First-principles data

According to PET-OMAD-S (machine-learned potential), the neutral point defect V_Ag (site 2 of 4) in Ag8MgSr3 (Cm) (36-atom cell, from the pure elements) has a formation energy of 0.9 eV.
At the HSE06 hybrid DFT level, the point defect Ga_Ir in CaIrO3 (calcium iridate) (P6322) (1 in 6) shows a ΔE_sub of -2.3 eV.
At the GW (G0W0 from r²SCAN) level, rock-salt GaN (Fm-3m) shows a calculated max. energy gap near EF of 1.754 eV and a calculated E_gap (HOMO-LUMO) of 1.754 eV. Experimentally, GaN (P63mc) has a band gap of 3.44 eV (direct).
According to r²SCAN+D3(BJ)-ATM, LaMg4Ba3 (P4/mmm) has a density of states within about 0.4 eV of the Fermi energy of 0.924 states/eV per atom.
According to PBEsol+D3, Si substituting for Ga (next to 2 As and 2 P) in Ga5P2As2Sb (C2) (1 in 15) (remark: doubtful: it includes the strain energy of another functional's geometry) has a ΔE_sub of 1.4 eV.
According to HSE03, a (010)-oriented WLuO4 surface (P2/c) (16.4 Å film) has a vacuum work function of 3.5 eV.
According to MACE-MPA-0 (machine-learned potential), ordered Zn0.5Cd0.5SnO3 (R3) has an average volume per atom of 12 Å³ per atom.
According to HSE06 hybrid DFT, a slab model of the (101) surface of Ga2ZrSc2 (about 12 Å thick (on the ordered crystal's own axes)) has a vacuum work function of 3.5 eV.
At the r2SCAN meta-GGA level, the point defect Al_Ni (8-fold site) in Ni3IrHf2Si4 (P-4m2) (1 in 12) shows a ΔE_sub of 0.7 eV.
At the r2SCAN meta-GGA level, the (010) surface of Sr2HfPbO6 (P21/c) (11.8 Å film) shows an ionisation energy of 6.3 eV.
At the PET-OMat-S (machine-learned potential) level, ordered ScTe0.75Se0.25 (Pm-3m) (remark: doubtful: the cell and its end members may not have kept one structure) shows a mixing energy relative to ScSe and ScTe in the Fm-3m structure of 38.91 meV per atom.
At the HSE06 hybrid DFT level, a slab model of the (010) surface of InPt2Y (about 9 Å thick (on the ordered crystal's own axes), with Cd for the outermost In) shows a vacuum work function of 4.1 eV.